Calculated properties

crystal; symmetry; system; experiment; method; remark; result
magnesium lead selenide Mg2PbSe3; C2/m; -; -; PBE0+SOC; -; atomic volume 23.3 Å³/atom
Al2BP3; P3m1; -1.5% (0001) biaxial strain; -; vdW-DF-cx; -; atomic volume 17.2 Å³/atom
K4PdPtS4; Cm; -; -; GGA-PBEsol; doubtful; hole effective mass (harmonic mean over directions) 1.327 m0
Pt-Ni-Cu-Al compound PtNiCuAl3; P3m1; uniaxially strained by -1.2% along [1-100]; -; GGA-PBEsol; -; atomic volume 13.0 Å³/atom
Pd-In compound PdIn; Pm-3m; -1% (111) biaxial strain; unstrained PdIn (B2, Pm-3m): band gap 0 eV (a metal, no gap); r2SCAN+rVV10; -; calculated energy gap 0.00 eV
Zr2TiSe3Te3; P3m1; -; -; HSE; -; calculated energy gap 0.00 eV
GaAl2P2Sb; I-4m2; under 2 GPa pressure; -; r²SCAN; -; atomic volume 22.6 Å³/atom
zinc-blende BeS; F-43m; at 3 GPa; -; HSE; -; calculated min. direct gap 6.951 eV
Sc-Zn-Ga-Al compound ScZn2GaAl; Imm2; -; -; r²SCAN; without LO-TO splitting; highest phonon wavenumber at q = 0 (without LO–TO splitting) 298 cm-1
aluminum zirconium oxide Al2ZrO5; Cmcm; +1% biaxial strain parallel to (001), zero out-of-plane strain; -; GGA-PBEsol; -; "strain energy 2.898 meV atom⁻¹; average in-plane stress (σ_xx + σ_yy)/2 (tensile > 0) 4.084 GPa"
Mn-Fe-Al compound Mn2FeAl; P4/mmm; -; -; HSE; doubtful: it relaxed to a cell whose proportions differ from the given one's by over 8%; net spin moment 2.67 Bohr magnetons per atom
indium aluminum sulfide In3AlS6; Cm; -; -; DFT-LDA; -; atomic volume 21.4 Å³/atom